First-principles data

Formula  Space group  System  Theory  Remark  Result
CaWO4  I41/amd  N substituting for O, 1 in 24  r2SCAN0  -  computed energy gap between occupied and unoccupied states 3.448 eV; total spin magnetic moment of the cell 1 Bohr magnetons
InClBr2  P1, No. 1  Te_Cl (site 2 of 2), on 1 of 8 sublattice sites  B1WC  -  computed energy gap between occupied and unoccupied states 1.714 eV; total spin magnetic moment of the cell 1 Bohr magnetons; largest local magnetic moment (spin contribution) 0.621 Bohr magnetons
La3MnGaS7  P63  -  GGA-PBEsol  not the ground state  computed energy gap between occupied and unoccupied states 0.158 eV; computed largest eigenvalue gap in the neighborhood of the Fermi level 0.649 eV
InSbGeTe4  R3m, No. 160  V_Ge^0, supercell size: 28 atoms  rev-vdW-DF2  -  computed energy gap between occupied and unoccupied states 0.000 eV